Simulation summary

Formula, System, Theory, Remark, Result
CoAl(110) on N-ended Ta2N(0001) (ε-Fe2N structure), -, r2SCAN+rVV10, -, work of separation 2.39 J/m²; work of adhesion (at most twice the metal's surface energy) 2.39 J/m²; contact angle 96 degrees; spacing 1.45 Å
cubic NdZn (110)/cubic lanthanum zirconate (110) interface, -, r2SCAN+rVV10, -, shortest distance across 2.30 Å; interface dipole 1.05 eV
crystalline Ru3Mo electrode on a-Al2O3, -, r²SCAN, a learned potential made the glass, work function of the parted electrode 4.746 eV; unrelaxed work of separation 1.793 J/m²
Zn0.6875Cd0.3125S0.375Te0.625/zinc telluride heterojunction (substrate: ZnTe(001)), -, HSE06+SOC, -, electron barrier from the first layer into the second 0.709 eV; hole barrier from the first layer into the second -0.208 eV; calculated first layer's gap 1.488 eV; calculated second layer's gap 1.989 eV
"Ga in place of Si at the interface of SiO2 on Si(110), graded model", 0.8×10¹⁴ per cm², r²SCAN, an idealized interface; this method failed its lab check, segregation energy (from the interior of Si) -0.12 eV
tetragonal copper cadmium germanium selenide (001)/tetragonal InGaP2 (001) [zincblende (100)] interface, -, r2SCAN+rVV10, -, work of separation 1.50 J/m²; shortest distance across 2.22 Å; interface dipole -0.36 eV
F-43m AlSb(110) on Cmcm Gd3NbO7(100), -, r2SCAN+rVV10, -, work of separation 1.48 J/m²; shortest distance across 1.74 Å; interface dipole 3.90 eV
"largely disordered BaMg electrode on a-Al2O3, with 2 interfacial O atoms per nm²", -, r²SCAN, a learned potential made the glass; this method failed its lab check, effective work function 2.774 eV